Calculated properties

crystal	symmetry	case	functional	remark	lattice thermal conductivity (LTC) with 1 × 10^17 defects/cm^3 at T = 300 K [W/m·K]	lattice thermal conductivity κL (300 K, 1e18 defects/cm³) [W/m·K]	κph (T = 300 K, n_def = 1 × 10¹⁹ cm⁻³) [W/m·K]	lattice thermal conductivity at 300 K for a defect concentration of 1 × 10²⁰ cm⁻³ [W/m·K]	κL at 300 K with 1 × 10²¹ defects/cm³ [W/m·K]
3C-SiC	F-43m	Be on Si's site, charge -2, no free-carrier scattering	PBEsol (partly with r²SCAN force constants) + T-matrix and Boltzmann transport	the same calculation in r2SCAN missed its lab check on dopants that give free carriers; the defect's scattering is probably a little low; the change in the bonds probably reaches beyond the atoms calculated	483	481	465	370	196